First-principles data

compound & symmetry & functional & bulk modulus K [GPa] & experiment \\
\hline
In1 Zr3 & Pmmm & HSE06 & 96 & - \\
LaPd2Sb & R-3m & PBEsol & 89 & - \\
C5 Si2 Sn1 & I$\bar{4}$ & PET-OMAD-S (machine-learned potential) & 221 & - \\
Bi1 Cl6 Li1 Na2 & R3 & SevenNet-0+D3(BJ) (machine-learned potential) & 25 & - \\
BaMgIn2 & Fm-3m & LDA & 39 & - \\
Ti2IrSi5 & C222 & PBEsol & 171 & - \\
Al4 Pt1 Si1 & P4/mmm & PBEsol & 109 & - \\
N3 Ti4 & Cmmm & MACE-MPA-0 (machine-learned potential) & 203 & - \\
Al1 In2 N4 Sc1 & Cmmm & LDA & 216 & - \\
HfZrMoPt & P4mm & PBEsol & 183 & - \\
Al1 Ge1 Ta4 & I422 & PBEsol & 204 & - \\
Ra1 Se1 Sr1 Te1 & R3m & PET-MAD-S 1.6 (machine-learned potential) & 34 & - \\
Au3 Fe1 & I4/mmm & SevenNet-l3i5 (machine-learned potential) & 146 & - \\
As1 Ba1 Li2 P1 & I4mm & PBEsol & 44 & - \\
ordered Mg$_{0.25}$Cd$_{0.75}$ & Pm$\bar{3}$m & PET-OMAD-S (machine-learned potential) & 53 & Mg0.25Cd0.75 (P63/mmc): bulk modulus 40.1 GPa (Voigt average from measured stiffnesses) \\
K1 Na2 O4 P1 & I$\bar{4}$2m & MACE-MPA-0 (machine-learned potential) & 44 & - \\